the reaction Mo(C6H6)2* + O* → Mo(C6H6)* + cyclo[CH(O)CHCHCHCHCH]* on Mo(110) precovered with 4.6 O per nm² (slab area 1.75 × 10⁻¹⁴ cm² per cell) was studied in harmonic transition-state theory on r2SCAN+rVV10//rev-vdW-DF2 (remark: the same calculation in rev-vdW-DF2 missed its lab check on clean surfaces' barriers; the path may rise further; only an estimate, as no saddle converged; may be too fast, as any rise to the separated fragments isn't counted), where its log10 of the forward rate coefficient in s⁻¹ per surface site at 200 °C, for unit coverages of the reactants equals 0.1, its log10 of the forward rate coefficient in s⁻¹ per surface site at 300 °C, for unit coverages of the reactants equals 2.1 and its log10 of the forward rate coefficient in s⁻¹ per surface site at 400 °C, for unit coverages of the reactants equals 3.6. CH₃CH₂I* → C₂H₅* + I* on Ru(0001) with 0.6 p-cymene molecules per nm² preadsorbed (1.59 nm² cell, cymene: p-cymene) was studied in harmonic transition-state theory on optB88-vdW//rev-vdW-DF2 (remark: the same calculation in rev-vdW-DF2 missed its lab check on clean surfaces' barriers), where its lg(k_fwd/s⁻¹) at 200 °C equals 8.9, its lg(k_fwd/s⁻¹) at 300 °C equals 9.6, its lg(k_fwd/s⁻¹) at 400 °C equals 10.1 and its log10 of the reverse reaction rate per site in s⁻¹ at unit coverages and 300 °C equals -2.6. the reaction CH3C(O)2CHC(O)O* → CH3C(O)2CC(O)O* + H* on Rh(100) was studied in harmonic transition-state theory on optB88-vdW//rev-vdW-DF2 (remark: the same calculation in rev-vdW-DF2 missed its lab check on barriers), where its lg(k_fwd/s⁻¹) at 200 °C equals 4.5, its lg(k_fwd/s⁻¹) at 300 °C equals 6.2, its lg(k_fwd/s⁻¹) at 400 °C equals 7.4 and its log10 of the reverse reaction rate per site in s⁻¹ at unit coverages and 300 °C equals 6.1. Ir(acac)(CO)₂* → Ir(CH₃C(O)CC(CH₃)O)(CO)₂* + H* on Ir(211) with 2.2 preadsorbed B atoms per nm² (1.82 nm² cell, acac: acetylacetonate) was studied in harmonic transition-state theory on optB88-vdW//rev-vdW-DF2 (remark: the same calculation in rev-vdW-DF2 missed its lab check on clean surfaces' barriers; may be too fast, as any rise to the separated fragments isn't counted), where its lg(k_fwd/s⁻¹) at 200 °C equals 1.3, its lg(k_fwd/s⁻¹) at 300 °C equals 3.2, its lg(k_fwd/s⁻¹) at 400 °C equals 4.5 and its base-10 logarithm of the reactive sticking coefficient at 300 °C equals 0.0. Within harmonic transition-state theory on optB88-vdW//rev-vdW-DF2, CH₃CH(CH₃)N* → CH₃C(CH₃)N* + H* on the Al-terminated NiAl(100) surface (remark: the same calculation in rev-vdW-DF2 missed its lab check on barriers) is found to have a lg(k_fwd/s⁻¹) at 200 °C of 11.7, a lg(k_fwd/s⁻¹) at 300 °C of 11.9, a lg(k_fwd/s⁻¹) at 400 °C of 12.0 and a log10 of the reverse reaction rate per site in s⁻¹ at unit coverages and 300 °C of 6.0. the step Zr(CH₃)I₃* + H* -> ZrI₃* + CH₄* over Al-terminated D0₂₃ ZrAl₃(110) was studied in harmonic transition-state theory on rev-vdW-DF2 (remark: this method missed its lab check on barriers), where its log10 of the forward rate coefficient in s⁻¹ per surface site at 200 °C, for unit coverages of the reactants equals 3.6, its log10 of the forward rate coefficient in s⁻¹ per surface site at 300 °C, for unit coverages of the reactants equals 5.3, its log10 of the forward rate coefficient in s⁻¹ per surface site at 400 °C, for unit coverages of the reactants equals 6.5 and its log10 of the reverse reaction rate per site in s⁻¹ at unit coverages and 300 °C equals 4.2.